Compound; Space group; System; Theory; Remark; Result
the reaction SiF3* → SiF2* + F* on Mo(321); -; -; r²SCAN+rVV10//rev-vdW-DF2; not checked against measurements; energy of reaction with all species adsorbed separately -0.70 eV
gas-phase reaction Al(CH3)Cl2 → AlCl2 + CH3; -; -; r²SCAN+rVV10//PBE0-D3(BJ); not checked against measurements; heat of reaction, ΔH, at 298 K 323.4 kJ/mol
polar orthorhombic (Pca21) HfO2 with Gd on 6.25% of the cation sites and compensating vacancies on 1.56% of the O sites; -; (001) film, -3% biaxial strain, one Hf30Gd2O63 SQS; DFT (PBEsol); not checked against measurements; "lattice parameter a 5.090 Å; b 4.885 Å; unit-cell dimension along the c axis 5.183 Å"
surface of amorphous InGaZnO4, initially clean, with HF adsorbed at an areal density of 6.0 nm⁻²; -; removal of one surface atom as H2O(g), 1.16 nm² surface cell; RPBE//r²SCAN+rVV10; "not checked against measurements; a rebuilt layer, which a real surface needn't reach; an upper bound; one patch of a glass that a learned potential made"; E_rem, lowest value among the sites found, any ligands sourced from the surface 0.94 eV
gaseous MoClI⁻; -; sextet, anion of: chloroiodomolybdenum; ωB97X-D3(BJ); -; zero-point energy E_ZP 0.037 eV
gas-phase dissociative electron attachment e⁻ + AlMe3(OH2) → AlMe3⁻ + H2O; -; -; r²SCAN-D4//ωB97X-D3(BJ); not checked against measurements; 0 K thermochemical threshold energy 0.63 eV
F + Sr system (two neutral atoms in free space); -; different orbitals for different spins, lowest state found; scalar-relativistic r²SCAN; -; "total spin squared ⟨S²⟩ at an interatomic distance of 0.15 Å 0.75; total spin squared ⟨S²⟩ at an interatomic distance of 0.2 Å 0.75; total spin squared ⟨S²⟩ at an interatomic distance of 0.25 Å 3.75; total spin squared ⟨S²⟩ at an interatomic distance of 0.3 Å 3.75; total spin squared ⟨S²⟩ at an interatomic distance of 0.35 Å 0.75; total spin squared ⟨S²⟩ at an interatomic distance of 0.4 Å 0.75"
otherwise clean In0.5Ga0.5P(110); -; reaction H* + H* → H2(g) (recombinative desorption) at two bonded surface atoms (Ga-H and P-H), 1.36 nm² cell; HSE06-D3(BJ)//r²SCAN+rVV10; "not checked against measurements; one random arrangement of the alloy"; "reaction energy to the separated products 0.44 eV; reaction energy to the adsorbed products, before desorption 0.33 eV; desorption energy of the gaseous product 0.11 eV"
amorphous Al2O3 with 7.2 OH per nm²; -; octylphosphonic acid adsorbed, 2.22 nm² cell; r²SCAN+rVV10; "includes a surface proton's move; one patch of a glass that a learned potential made; the slab has a lower form"; "change in surface dipole moment per simulation cell upon adsorption (positive when its positive end faces outward) 0.34 e Å; vibrational zero-point term in the adsorption energy 0.09 eV; adsorption entropy from harmonic vibrational frequencies at 250 °C and 1 bar -282 J/(mol K)"
diamond cubic Si; Fd-3m; Al on Si's site next to Zn on Si's site, charge -1, atom: Al with 3 Si at 2.41 Å and 1 Zn at 2.75 Å, part of the defect; r²SCAN ΔSCF; "such values missed their lab check, which had only other elements; one k-point can split like atoms by about 0.3 eV"; initial-state contribution to the Al 2p core-level shift relative to substitutional Al on the Si site in charge state -1 1.04 eV
the gas-phase dissociative ionization e⁻ + Te(SH)2 → Te(SH) + SH⁺ + 2 e⁻; -; -; r²SCAN-D4//ωB97X-D3(BJ); not checked against measurements; 0 K thermochemical threshold energy 12.51 eV
wurtzite AlN with Zn on 25% of the cation sites and Ti on 25% of the cation sites; -; stress-free, one quasi-random Al24Zn12Ti12N48 cell, single domain; DFT (PBEsol); not checked against measurements; "piezoelectric tensor component e33 1.67 C m⁻²; piezoelectric tensor component e31 -0.52 C m⁻²; piezoelectric tensor component e15 -0.23 C m⁻²; e31,f -1.36 C m⁻²"
amorphous mixed oxide of indium, gallium and zinc in the atomic proportions 3:1:2; -; "Zn atom (bonded to 4 O; 2.42 Å from the defect) at an O vacancy (charge +2; the missing O was bonded to 1 In, 1 Ga and 2 Zn; nearest metals Ga at 1.9 Å, In at 2.4 Å, Zn at 2.4 Å, Zn at 2.9 Å and Zn at 3.0 Å)"; LAK on r²SCAN geometries; "such values missed their lab check; a learned potential made the glass; includes a lasting rearrangement of the glass; the sign means little, as η is near 1"; ⁶⁷Zn quadrupolar coupling constant C_Q -27.1 MHz
reaction 2 CuAl2(s) + Al(CH3)2Cl(g) → 2/3 Al4C3(s) + 1/3 AlCl3(s) + 2 CuAl(s) + 3 H2(g); -; -; optB88-vdW//rev-vdW-DF2; this method missed its lab check, putting depositions too far uphill; "ΔE_elec of reaction -0.62 eV; ΔG at 200 °C with each gas at 1 bar -1.61 eV; ΔG at 300 °C with each gas at 1 bar -1.71 eV; ΔG at 400 °C with each gas at 1 bar -1.81 eV"
CoSi; P2_13, No. 198; Cl in an interstitial position; LAK + defect scattering theory; "not checked against measurements; only the initial slope, as a whole at.% may add far less; may not be converged with the cell's size; a host atom left its site as it relaxed"; specific residual resistivity (dilute limit) 1890 μΩ cm per at.%
zinc-blende BP; F-43m; Cr on B's site, neutral, 3 unpaired electrons, 1e20 defects/cm³; HSE06 (partly with r²SCAN force constants) + T-matrix and Boltzmann transport; "the same calculation in r2SCAN missed its lab check; leaves out scattering by the defect's spin or reorientation; rough, as its electronic state depends on the k-points; rough, as an atom is too loosely held to be harmonic"; "⟨τ_ph-def⁻¹⟩ at 1.5 THz (mass difference only) 0.063 ns⁻¹; ⟨τ_ph-def⁻¹⟩ at 2 THz (mass difference only) 0.22 ns⁻¹; ⟨τ_ph-def⁻¹⟩ at 3 THz (mass difference only) 1.4 ns⁻¹; ⟨τ_ph-def⁻¹⟩ at 4 THz (mass difference only) 6.6 ns⁻¹; ⟨τ_ph-def⁻¹⟩ at 6 THz (mass difference only) 120 ns⁻¹; ⟨τ_ph-def⁻¹⟩ at 8 THz (mass difference only) 81 ns⁻¹"